First-principles data

Formula, Space group, System, Functional, Remark, Result
gas-phase dissociative electron attachment e⁻ + MoMe3 → MoMe2 + CH3⁻, -, -, ωB97M-V//ωB97X-D3(BJ), not checked against measurements, thermodynamic energy threshold E_thr at 0 K 2.45 eV
Cu6Sr2P5, I4/mmm, r²SCAN geometry, PBEsol + Boltzmann transport with a constant mean free path, the same calculation in r2SCAN missed its lab check, "ordinary Hall coefficient R_0 at 295 K in a weak field parallel to a (negative for electron-like carriers) 11.4 ×10⁻¹⁰ m³/C; ordinary weak-field Hall coefficient at 295 K with the field along the c axis (negative for electron-like carriers) 0.662 ×10⁻¹⁰ m³/C; orientation-averaged normal Hall coefficient at 295 K (low field, negative for n-type conduction) 7.82 ×10⁻¹⁰ m³/C"
gas-phase reaction SiH3Cl + NH3 → SiH2Cl(NH2) + H2, -, -, transition-state theory on ωB97M(2)//PBE0-D3(BJ), not checked against measurements; the barrier from the reactants' complex may be much higher, log10 of the rate per molecule in s⁻¹ at a co-reactant partial pressure of 100 Pa and 200 °C -13.2; log10 of the rate per molecule in s⁻¹ at a co-reactant partial pressure of 100 Pa and 300 °C -10.4; log10 of the rate per molecule in s⁻¹ at a co-reactant partial pressure of 100 Pa and 400 °C -8.3
CsC8, P6/mmm, r²SCAN geometry, r2SCAN + Boltzmann transport with a constant mean free path, this method missed its lab check; so anisotropic that a polycrystal's value can lie far from the mean, "ordinary Hall coefficient R_0 at 295 K in a weak field parallel to a (negative for electron-like carriers) -8.21 ×10⁻¹⁰ m³/C; ordinary weak-field Hall coefficient at 295 K with the field along the c axis (negative for electron-like carriers) 1.12 ×10⁻¹⁰ m³/C; orientation-averaged normal Hall coefficient at 295 K (low field, negative for n-type conduction) -5.10 ×10⁻¹⁰ m³/C"
WCl5 on clean Mo(110), -, "molecular adsorption, coverage 0.89 nm⁻²", vdW-DF2, "at best metastable, as a reacted form is lower in r2SCAN+rVV10", length of the shortest adsorbate-to-surface W-Mo bond 2.63 Å
gas-phase reaction Al(MeCp) → Al + MeCp, -, -, ωB97M(2)//PBE0-D3(BJ), not checked against measurements, molar enthalpy of reaction at 298 K 395.0 kJ mol⁻¹
gas-phase reaction SeBr2 + H2O → SeBr(OH) + HBr, -, -, r2SCAN-D4//PBE0-D3(BJ), not checked against measurements; the barrier from the reactants' complex may be much higher, "enthalpy of activation, ΔH‡, at T = 298 K for a single step, with separated reactants as the zero of enthalpy 73.2 kJ mol⁻¹"
4H-SiC, P63mc, "Cl on C's site next to interstitial O, 4H polytype, charge +1, on the C site with 4 Si at 1.89 Å, atom: O with 2 Si at 1.64 Å, part of the defect", r²SCAN, -, QTAIM atomic charge of O in the ground state -1.64 e
reaction Pt(CH3)2(CO)2(g) + 1/3 Si3H8(g) → PtSi(s) + 2 CO(g) + 4/3 H2(g) + 2 CH3(g), -, -, ωB97M-V with measured sublimation enthalpies and rev-vdW-DF2's formation energy of the solid, this method missed its lab check, ΔH_r at 298 K 1.25 eV
SiH2(NHtBu)2 adsorbed on bare AlN(10-10), -, "coverage 0.59 per nm², intact", RPBE-D3//r2SCAN+rVV10, "not checked against measurements; partly dissociated, with a bond stretched by over 18%", adsorbate binding energy E_b (more negative = stronger binding) -4.24 eV
GaN(0001) with a mixed termination of 75% Ga–NH2 and 25% Ga–NH3, -, "etch step *Ga + *NH2 + HF(g) → *Ga-F + NH3(g) (HF turning NH2 into NH3), simulation cell with a 1.05 nm² cross-section parallel to the surface", RPBE//r2SCAN+rVV10, not checked against measurements; a barrierless path may exist; a higher saddle may lie on the way; the polar slab has an unscreened field; the saddle covers only a later part of the step, activation energy from the initial state 1.50 eV; transition-state energy relative to the separated reactants 0.99 eV
gas-phase reaction SnH3(OEt) → SnH4 + MeCHO, -, -, transition-state theory on CCSD(T)//PBE0-D3(BJ), not checked against measurements, log10[k∞(200 °C)/s⁻¹] -11.2; log10[k∞(300 °C)/s⁻¹] -6.9; log10[k∞(400 °C)/s⁻¹] -3.9